First-principles data

Within r2SCAN+U, scheelite-type terbium chromate(V) is found to have an electron mass (in the ab plane) of 1.6 m_e and an electron mass (along c) of 5.3 m_e.

orthorhombic Ca3Ti2O7 (Imm2) was studied in DFT-r2SCAN, where its electron mass (along c) equals 0.53 m_e and its electron mass (along a) equals 0.82 m_e.

tetragonal Cs2OsCl4F2 (I4/mmm) was studied in r2SCAN+rVV10, where its electron mass (in the ab plane) equals 28 m_e.

orthorhombic phosphorus pentabromide (Pbcm) was studied in r2SCAN+rVV10, where its electron mass (along b) equals 0.42 m_e, its electron mass (along c) equals 2.5 m_e and its electron mass (along a) equals 4.0 m_e.

monoclinic RbNaMgO2 (C2/c) was studied in DFT-r2SCAN, where its electron mass (at 7° from a) equals 0.35 m_e, its electron mass (at 7° from the normal to the ab plane) equals 0.38 m_e and its electron mass (along b) equals 0.40 m_e.

tetragonal C8H16HgMnN12S8 (I-4) was studied in r2SCAN+rVV10, where its electron mass (along c) equals 1.6 m_e.

Bi4Po3S3 (R3m) was studied in r2SCAN+rVV10, where its electron mass (in the ab plane) equals 0.21 m_e and its electron mass (along c) equals 0.34 m_e.

rhombohedral CuInTi4Se8 (R3m) was studied in DFT-r2SCAN, where its electron mass (in the ab plane) equals 6.0 m_e and its electron mass (along c) equals 8.7 m_e.

monoclinic Lu(NO3)(OH)2 (P2_1) was studied in r2SCAN+rVV10, where its electron mass (along b) equals 5.5 m_e, its electron mass (at 5° from the normal to the bc plane) equals 12 m_e and its electron mass (at 5° from c) equals 41 m_e.

Within r2SCAN+rVV10, C13H13BrF3NO5 (P-1) is found to have an electron mass (at 25° from the normal to the bc plane) of 6.0 m_e and an electron mass (at 3° from [10−1]) of 7.0 m_e.

Bi2ZnO6 (P-31m) was studied in DFT-r2SCAN, where its electron mass (in the ab plane) equals 0.16 m_e and its electron mass (along c) equals 0.081 m_e.

orthorhombic LiLu(CN2)2 (Pbcn) was studied in DFT-r2SCAN, where its electron mass (along a) equals 1.0 m_e, its electron mass (along b) equals 1.5 m_e and its electron mass (along c) equals 1.9 m_e.

Within r2SCAN+rVV10, trigonal Cs3RbCd2Cl8 (P-3m1) is found to have an electron mass (in the ab plane) of 0.50 m_e and an electron mass (along c) of 0.47 m_e.

Within DFT-r2SCAN, monoclinic strontium amide (P2_1/c) is found to have an electron mass (at 8° from a) of 0.46 m_e, an electron mass (along b) of 0.48 m_e and an electron mass (at 8° from the normal to the ab plane) of 0.49 m_e.

monoclinic Rb2SmTbO4 (P2/m) was studied in DFT-r2SCAN, where its electron mass (at 6° from [10−1]) equals 0.53 m_e, its electron mass (along b) equals 0.68 m_e and its electron mass (along [101]) equals 0.69 m_e.

orthorhombic CsLiThTe3 (Cmcm) was studied in r2SCAN+rVV10, where its electron mass (along a) equals 0.40 m_e, its electron mass (along c) equals 1.4 m_e and its electron mass (along b) equals 1.5 m_e.

Within r2SCAN+rVV10, monoclinic Li3(TeO3)(OH) (P2_1/m) is found to have an electron mass (at 9° from the normal to the bc plane) of 1.4 m_e, an electron mass (along b) of 2.2 m_e and an electron mass (at 9° from c) of 2.6 m_e.

praseodymium indate perovskite was studied in DFT-r2SCAN, where its electron mass (along a) equals 0.37 m_e, its electron mass (along c) equals 0.43 m_e and its electron mass (along b) equals 0.45 m_e.

Within r2SCAN+U, trigonal Na3CrCl6 (P-31c) is found to have an electron mass (in the ab plane) of 14 m_e and an electron mass (along c) of 4.8 m_e.

Ca2MnNpO6 (R-3) was studied in r2SCAN+U, where its electron mass (in the ab plane) equals 3.2 m_e and its electron mass (along c) equals 2.8 m_e.

monoclinic Na2RuCl6 (P2_1/c) was studied in DFT-r2SCAN, where its electron mass (at 6° from the normal to the ab plane) equals 18 m_e and its electron mass (at 6° from a) equals 27 m_e.

Within r2SCAN+rVV10, CsNdZnTe3 (Cmcm) is found to have an electron mass (along a) of 0.24 m_e, an electron mass (along c) of 1.2 m_e and an electron mass (along b) of 2.9 m_e.

orthorhombic HoTmAg2Te4 (Cmm2) was studied in r2SCAN+rVV10, where its electron mass (along c) equals 0.31 m_e, its electron mass (along b) equals 0.65 m_e and its electron mass (along a) equals 1.3 m_e.

Within r2SCAN+rVV10, orthorhombic Ba2LaAlTe5 (Cmc2_1) is found to have an electron mass (along a) of 0.18 m_e, an electron mass (along c) of 0.64 m_e and an electron mass (along b) of 4.6 m_e.